Simulation summary

Task: estimate the BEEF-vdW on rescaled rev-vdW-DF2 geometries result for As in place of one Rh atom 1.8 Å below the Rh(100) surface (remark: the same calculation in rev-vdW-DF2 missed its lab check on pure metals).
Answer: substitution energy of As for Rh (As referenced to gas-phase AsH₃ minus 3/2 H₂, Rh to solid Rh) -0.94 eV and energy of segregation from the corresponding site 3.7 Å deep to this site (negative if favorable) -0.18 eV

Task: estimate the DD-RSH-CAM result for a sodium interstitial in B-ditantalum pentoxide (space group #15) (remark: this charge state isn't settled).
Answer: shortest Na–O separation, defect charge +1 2.05 Å and shortest Na–O separation, defect charge 0 2.06 Å

Q: What does ωB97M-V//ωB97X-D3(BJ) give for the gas-phase dissociative electron attachment e⁻ + Ge(allyl)2 → Ge(allyl)⁻ + allyl (remark: not checked against measurements)?
A: The 0 K thermochemical limit for the reaction is 1.40 eV.

Task: estimate the PBEsol ΔSCF on r2SCAN+rVV10 geometries result for a C atom (in a molecule with no bond to the surface; bonded to 3 H and C) of intact adsorbed RuCpEt(CO)2 on a-SiO₂ functionalized with OH at 4.1 groups/nm² (surface concentration Γ = 0.69 nm⁻²) (remark: its lab check passed, but had no case like this; one small patch, and a learned potential made the glass; the surface is metastable, as it has a lower form).
Answer: carbon 1s ionisation energy referred to the adsorbate-free surface's vacuum level after calibration against a single measured line 289.71 eV